DFT results

| Crystal | Space group | System | Theory | Remark | Result |
|---|---|---|---|---|---|
| Mg6Se5S | C2/m | - | r2SCAN meta-GGA | - | LTC in the direction of easiest heat flow at 300 K from the phonon Boltzmann equation at the r2SCAN level 5.48 W m⁻¹ K⁻¹ |
| Sc3InS6 | C2/c | temperature: 300 | r2SCAN meta-GGA | - | LTC in the direction of easiest heat flow at 300 K from the phonon Boltzmann equation at the r2SCAN level 2.48 W m⁻¹ K⁻¹; κL (avg., isotopically pure, 300 K, r2SCAN-BTE) 2.23 W m⁻¹ K⁻¹; four-phonon contribution to the total scattering rate of heat-carrying phonons at 300 K (BTE, r2SCAN) 8.2 %; phonon mean free path at 50% cumulative lattice thermal conductivity at 300 K (BTE, r2SCAN) 34.7 nm; phononic thermal conductivity κph parallel to the crystallographic a axis at 300 K from the BTE at the r2SCAN level 2.09 W m⁻¹ K⁻¹; lattice thermal conductivity along the b axis at 300 K (BTE, r2SCAN) 2.24 W m⁻¹ K⁻¹ |
| Ca2Hf7O16 | R-3 | - | r2SCAN meta-GGA | - | LTC in the direction of easiest heat flow at 300 K from the phonon Boltzmann equation at the r2SCAN level 4.75 W m⁻¹ K⁻¹ |
| tetragonal SrTe2 | I4/mcm, No. 140 | - | r2SCAN meta-GGA | - | LTC in the direction of easiest heat flow at 300 K from the phonon Boltzmann equation at the r2SCAN level 1.78 W m⁻¹ K⁻¹; increase in κL from natural abundance to isotopically pure at 300 K in r2SCAN 0.96 % |
| ilmenite-type MgGeO3 | - | temperature: 300 | r2SCAN meta-GGA | - | LTC in the direction of easiest heat flow at 300 K from the phonon Boltzmann equation at the r2SCAN level 18.09 W m⁻¹ K⁻¹; κL (avg., isotopically pure, 300 K, r2SCAN-BTE) 17.40 W m⁻¹ K⁻¹; four-phonon contribution to the total scattering rate of heat-carrying phonons at 300 K (BTE, r2SCAN) 2.9 %; phonon mean free path at 50% cumulative lattice thermal conductivity at 300 K (BTE, r2SCAN) 66.3 nm; phononic thermal conductivity κph parallel to the crystallographic a axis at 300 K from the BTE at the r2SCAN level 18.09 W m⁻¹ K⁻¹; lattice thermal conductivity along the b axis at 300 K (BTE, r2SCAN) 18.09 W m⁻¹ K⁻¹ |
| monoclinic In2Zn3Te6 | C2, No. 5 | temperature: 300 | r2SCAN+rVV10 | - | LTC in the direction of easiest heat flow at 300 K from the phonon Boltzmann equation at the r2SCAN level 4.65 W m⁻¹ K⁻¹; κL (avg., isotopically pure, 300 K, r2SCAN-BTE) 4.16 W m⁻¹ K⁻¹; four-phonon contribution to the total scattering rate of heat-carrying phonons at 300 K (BTE, r2SCAN) 11.3 %; phonon mean free path at 50% cumulative lattice thermal conductivity at 300 K (BTE, r2SCAN) 100.3 nm; phononic thermal conductivity κph parallel to the crystallographic a axis at 300 K from the BTE at the r2SCAN level 4.50 W m⁻¹ K⁻¹; lattice thermal conductivity along the b axis at 300 K (BTE, r2SCAN) 3.32 W m⁻¹ K⁻¹ |
| Cu2CdSiTeS3 | Cm | - | r2SCAN+rVV10 | - | LTC in the direction of easiest heat flow at 300 K from the phonon Boltzmann equation at the r2SCAN level 3.81 W m⁻¹ K⁻¹ |
| wurtzite-derived Zn2PN3 | - | - | r2SCAN meta-GGA | - | LTC in the direction of easiest heat flow at 300 K from the phonon Boltzmann equation at the r2SCAN level 33.69 W m⁻¹ K⁻¹ |
| α-Ga4GeO8 | - | - | r2SCAN meta-GGA | - | LTC in the direction of easiest heat flow at 300 K from the phonon Boltzmann equation at the r2SCAN level 22.55 W m⁻¹ K⁻¹ |
| orthorhombic ordered Mg0.75Zn0.25S | Pmn2_1, No. 31 | temperature: 300 | r2SCAN+rVV10 | - | LTC in the direction of easiest heat flow at 300 K from the phonon Boltzmann equation at the r2SCAN level 14.32 W m⁻¹ K⁻¹; κL (avg., isotopically pure, 300 K, r2SCAN-BTE) 14.15 W m⁻¹ K⁻¹; four-phonon contribution to the total scattering rate of heat-carrying phonons at 300 K (BTE, r2SCAN) 9.6 %; phonon mean free path at 50% cumulative lattice thermal conductivity at 300 K (BTE, r2SCAN) 91.0 nm; phononic thermal conductivity κph parallel to the crystallographic a axis at 300 K from the BTE at the r2SCAN level 14.32 W m⁻¹ K⁻¹; lattice thermal conductivity along the b axis at 300 K (BTE, r2SCAN) 11.93 W m⁻¹ K⁻¹ |
| Li2HfN2 | P-3m1 | - | r2SCAN meta-GGA | - | LTC in the direction of easiest heat flow at 300 K from the phonon Boltzmann equation at the r2SCAN level 16.22 W m⁻¹ K⁻¹ |
| monoclinic AlCdAgTe3 | Cm, No. 8 | - | r2SCAN meta-GGA | - | LTC in the direction of easiest heat flow at 300 K from the phonon Boltzmann equation at the r2SCAN level 2.25 W m⁻¹ K⁻¹ |
| AlSiCN | P3m1 | - | r2SCAN meta-GGA | - | LTC in the direction of easiest heat flow at 300 K from the phonon Boltzmann equation at the r2SCAN level 334.33 W m⁻¹ K⁻¹; increase in κL from natural abundance to isotopically pure at 300 K in r2SCAN 2.6 % |
| tetragonal GaZn2AgSe4 | I-42m, No. 121 | - | r2SCAN meta-GGA | - | LTC in the direction of easiest heat flow at 300 K from the phonon Boltzmann equation at the r2SCAN level 3.00 W m⁻¹ K⁻¹ |
| Mg2ZnS3 | Cmc21 | temperature: 300 | r2SCAN meta-GGA | - | LTC in the direction of easiest heat flow at 300 K from the phonon Boltzmann equation at the r2SCAN level 15.87 W m⁻¹ K⁻¹; κL (avg., isotopically pure, 300 K, r2SCAN-BTE) 14.73 W m⁻¹ K⁻¹; four-phonon contribution to the total scattering rate of heat-carrying phonons at 300 K (BTE, r2SCAN) 9.5 %; phonon mean free path at 50% cumulative lattice thermal conductivity at 300 K (BTE, r2SCAN) 102.8 nm; phononic thermal conductivity κph parallel to the crystallographic a axis at 300 K from the BTE at the r2SCAN level 12.75 W m⁻¹ K⁻¹; lattice thermal conductivity along the b axis at 300 K (BTE, r2SCAN) 13.82 W m⁻¹ K⁻¹ |
| tetragonal CdRb2GeTe4 | I-42m, No. 121 | - | r2SCAN meta-GGA | - | LTC in the direction of easiest heat flow at 300 K from the phonon Boltzmann equation at the r2SCAN level 1.20 W m⁻¹ K⁻¹ |
| chalcopyrite CuAlSe2 | I-42d | - | r2SCAN+rVV10 | - | LTC in the direction of easiest heat flow at 300 K from the phonon Boltzmann equation at the r2SCAN level 6.37 W m⁻¹ K⁻¹ |
| Cu2GaAlS4 | I-4 | - | r2SCAN meta-GGA | - | LTC in the direction of easiest heat flow at 300 K from the phonon Boltzmann equation at the r2SCAN level 8.35 W m⁻¹ K⁻¹ |
| monoclinic CrBa5N5 | C2/m, No. 12 | - | r2SCAN+rVV10 | - | LTC in the direction of easiest heat flow at 300 K from the phonon Boltzmann equation at the r2SCAN level 3.62 W m⁻¹ K⁻¹ |
| orthorhombic GaLaTe2 | Cmcm, No. 63 | temperature: 300 | r2SCAN+rVV10 | without scattering by electrons; metallic, and in good metals electrons carry most of the heat; the lattice part leaves out scattering by electrons, so may be too high | LTC in the direction of easiest heat flow at 300 K from the phonon Boltzmann equation at the r2SCAN level 6.09 W m⁻¹ K⁻¹; κL (avg., isotopically pure, 300 K, r2SCAN-BTE) 4.13 W m⁻¹ K⁻¹; phononic thermal conductivity κph parallel to the crystallographic a axis at 300 K from the BTE at the r2SCAN level 4.13 W m⁻¹ K⁻¹; lattice thermal conductivity along the b axis at 300 K (BTE, r2SCAN) 1.99 W m⁻¹ K⁻¹; lattice thermal conductivity along the c axis at 300 K (BTE, r2SCAN) 6.09 W m⁻¹ K⁻¹ |
| Rb2SnAs2 | Ibam | - | r2SCAN meta-GGA | - | LTC in the direction of easiest heat flow at 300 K from the phonon Boltzmann equation at the r2SCAN level 1.26 W m⁻¹ K⁻¹ |
| BiGeTe3 | R-3 | temperature: 300 | r2SCAN+D4 | - | LTC in the direction of easiest heat flow at 300 K from the phonon Boltzmann equation at the r2SCAN level 2.68 W m⁻¹ K⁻¹; κL (avg., isotopically pure, 300 K, r2SCAN-BTE) 2.04 W m⁻¹ K⁻¹; four-phonon contribution to the total scattering rate of heat-carrying phonons at 300 K (BTE, r2SCAN) 9.7 %; phonon mean free path at 50% cumulative lattice thermal conductivity at 300 K (BTE, r2SCAN) 47.2 nm; phononic thermal conductivity κph parallel to the crystallographic a axis at 300 K from the BTE at the r2SCAN level 2.68 W m⁻¹ K⁻¹; lattice thermal conductivity along the b axis at 300 K (BTE, r2SCAN) 2.68 W m⁻¹ K⁻¹ |
| cubic ordered Cd0.75Zn0.25Se | P-43m, No. 215 | temperature: 300, grain: 1 | r2SCAN meta-GGA | - | LTC in the direction of easiest heat flow at 300 K from the phonon Boltzmann equation at the r2SCAN level 5.77 W m⁻¹ K⁻¹; κL (avg., isotopically pure, 300 K, r2SCAN-BTE) 5.86 W m⁻¹ K⁻¹; four-phonon contribution to the total scattering rate of heat-carrying phonons at 300 K (BTE, r2SCAN) 23.8 %; phonon mean free path at 50% cumulative lattice thermal conductivity at 300 K (BTE, r2SCAN) 139.6 nm; phononic thermal conductivity κph parallel to the crystallographic a axis at 300 K from the BTE at the r2SCAN level 5.77 W m⁻¹ K⁻¹; lattice thermal conductivity along the b axis at 300 K (BTE, r2SCAN) 5.77 W m⁻¹ K⁻¹ |
| tetragonal BeCdSe2 | I-42d, No. 122 | temperature: 300 | r2SCAN meta-GGA | - | LTC in the direction of easiest heat flow at 300 K from the phonon Boltzmann equation at the r2SCAN level 7.51 W m⁻¹ K⁻¹; κL (avg., isotopically pure, 300 K, r2SCAN-BTE) 7.30 W m⁻¹ K⁻¹; four-phonon contribution to the total scattering rate of heat-carrying phonons at 300 K (BTE, r2SCAN) 10.3 %; phonon mean free path at 50% cumulative lattice thermal conductivity at 300 K (BTE, r2SCAN) 158.5 nm; phononic thermal conductivity κph parallel to the crystallographic a axis at 300 K from the BTE at the r2SCAN level 7.51 W m⁻¹ K⁻¹; lattice thermal conductivity along the b axis at 300 K (BTE, r2SCAN) 7.51 W m⁻¹ K⁻¹ |